Simulation summary

formula & symmetry & theory & volume per atom [Å³/atom] \\
\hline
Hf6P3SeS5 & Cm & r2SCAN+D3(BJ) & 20.5 \\